Calculated properties

the process e⁻ + OCH2CF3 → CF3⁻ + HCHO (DEA, gas phase) (parent molecule: 2,2,2-trifluoroethoxyl radical) was studied in ωB97M-V//ωB97X-D3(BJ) (remark: not checked against measurements), where its E_th (thermochemical, 0 K) equals -0.94 eV.

Within CCSD(T)//ωB97X-D3(BJ), RuI⁻ formation by electron attachment to gas-phase RuI2 with loss of a neutral iodine atom (remark: not checked against measurements) is found to have an E_th (thermochemical, 0 K) of 1.07 eV.

the gas-phase dissociative electron attachment e⁻ + NiH2 → NiH + H⁻ was studied in r²SCAN-D4//ωB97X-D3(BJ) (remark: not checked against measurements; a ground state's spin is unsure), where its E_th (thermochemical, 0 K) equals 1.54 eV.

Within r²SCAN-D4//ωB97X-D3(BJ), CHF2⁻ formation by electron attachment to gas-phase CHF2I with loss of a neutral iodine atom (remark: not checked against measurements) is found to have an E_th (thermochemical, 0 K) of 1.68 eV.

the gas-phase dissociative ionization e⁻ + Hmmp → CH3OCHC(CH3)2OH⁺ + H + 2 e⁻ (parent molecule: 1-methoxy-2-methyl-2-propanol) was studied in r²SCAN-D4//ωB97X-D3(BJ), where its E_th (thermochemical, 0 K) equals 10.28 eV.

the gas-phase dissociative ionization e⁻ + SeH(tBu) → SeH⁺ + tBu + 2 e⁻ was studied in ωB97M-V//ωB97X-D3(BJ) (remark: not checked against measurements), where its E_th (thermochemical, 0 K) equals 12.25 eV.

Within PBE0-D3(BJ)//ωB97X-D3(BJ), the gas-phase dissociative ionization e⁻ + Si(NHSiMe3) → Si⁺ + NHSiMe3 + 2 e⁻ (remark: not checked against measurements) is found to have an E_th (thermochemical, 0 K) of 12.75 eV.

Within r²SCAN-D4//ωB97X-D3(BJ), the gas-phase dissociative ionization e⁻ + SiMe3Cl → SiMe3 + Cl⁺ + 2 e⁻ (remark: not checked against measurements) is found to have an E_th (thermochemical, 0 K) of 17.97 eV.

Within ωB97M-V//ωB97X-D3(BJ), the gas-phase ion-pair formation e⁻ + SeH(NHMe) → Se(NHMe)⁺ + H⁻ + e⁻ (remark: not checked against measurements) is found to have an E_th (thermochemical, 0 K) of 10.07 eV.

the gas-phase electron-impact dissociative ionization Re(OH)3 + e⁻ → OH⁺ + Re(OH)2 + 2e⁻ was studied in PBE0-D3(BJ)//ωB97X-D3(BJ) (remark: not checked against measurements; includes a large, rough spin-orbit shift; a ground state's spin is unsure), where its E_th (thermochemical, 0 K) equals 17.06 eV.

the gas-phase dissociative ionization e⁻ + AlH3(OH2) → AlH3⁺ + H2O + 2 e⁻ was studied in B2GP-PLYP-D3(BJ)//ωB97X-D3(BJ) (remark: not checked against measurements), where its E_th (thermochemical, 0 K) equals 11.05 eV.

the gas-phase dissociative ionization e⁻ + MoOCl(NEt2) → MoOCl⁺ + NEt2 + 2 e⁻ was studied in PBE0-D3(BJ)//ωB97X-D3(BJ) (remark: not checked against measurements; a ground state's spin is unsure), where its E_th (thermochemical, 0 K) equals 11.63 eV.

the gas-phase dissociative ionization e⁻ + Si(O)MeF → SiOF⁺ + CH3 + 2 e⁻ was studied in B2GP-PLYP-D3(BJ)//ωB97X-D3(BJ) (remark: not checked against measurements), where its E_th (thermochemical, 0 K) equals 13.73 eV.

Within r²SCAN-D4//ωB97X-D3(BJ), CH2I⁻ formation by electron attachment to gas-phase CH2ClI with loss of a neutral chlorine atom (remark: not checked against measurements) is found to have an E_th (thermochemical, 0 K) of 2.26 eV.

the gas-phase dissociative ionization e⁻ + Ga(allyl)Me → Ga(allyl)⁺ + CH3 + 2 e⁻ was studied in r²SCAN-D4//ωB97X-D3(BJ) (remark: not checked against measurements), where its E_th (thermochemical, 0 K) equals 8.41 eV.

the reaction CrOF2(g) + e⁻ → CrF2(g) + O⁻(g) was studied in PBE0-D3(BJ)//ωB97X-D3(BJ) (remark: not checked against measurements), where its E_th (thermochemical, 0 K) equals 3.25 eV.

Within PBE0-D3(BJ)//ωB97X-D3(BJ), the gas-phase electron-impact dissociative ionization IrH(PF3)3 + e⁻ → PF3⁺ + IrH(PF3)2 + 2e⁻ (remark: not checked against measurements) is found to have an E_th (thermochemical, 0 K) of 13.44 eV.

the gas-phase ion-pair formation e⁻ + SnH3(iPr) → SnH3⁻ + iPr⁺ + e⁻ was studied in CCSD(T)//ωB97X-D3(BJ) (remark: not checked against measurements), where its E_th (thermochemical, 0 K) equals 8.17 eV.

the gas-phase dissociative ionization e⁻ + AlH(vinyl) → AlH⁺ + C2H3 + 2 e⁻ was studied in B2GP-PLYP-D3(BJ)//ωB97X-D3(BJ) (remark: not checked against measurements), where its E_th (thermochemical, 0 K) equals 10.49 eV.

the gas-phase dissociative ionization e⁻ + MeSO3H → SO2(OH) + CH3⁺ + 2 e⁻ (parent molecule: methanesulfonic acid) was studied in r²SCAN-D4//ωB97X-D3(BJ) (remark: not checked against measurements), where its E_th (thermochemical, 0 K) equals 13.09 eV.

the gas-phase dissociative electron attachment e⁻ + SeHMe → SeMe⁻ + H was studied in B2GP-PLYP-D3(BJ)//ωB97X-D3(BJ) (remark: not checked against measurements), where its E_th (thermochemical, 0 K) equals 1.42 eV.

Within B2GP-PLYP-D3(BJ)//ωB97X-D3(BJ), the gas-phase dissociative electron attachment e⁻ + SeHEt → SeEt + H⁻ (remark: not checked against measurements) is found to have an E_th (thermochemical, 0 K) of 2.60 eV.

Within ωB97M-V//ωB97X-D3(BJ), the gas-phase dissociative electron attachment e⁻ + Hf(NMe2)3(OMe) → Hf(NMe2)2(OMe) + NMe2⁻ (remark: not checked against measurements) is found to have an E_th (thermochemical, 0 K) of 3.63 eV.

the gas-phase dissociative electron attachment e⁻ + GeCl(OH)2 → GeCl(OH)⁻ + OH was studied in CCSD(T)//ωB97X-D3(BJ) (remark: not checked against measurements), where its E_th (thermochemical, 0 K) equals 1.34 eV.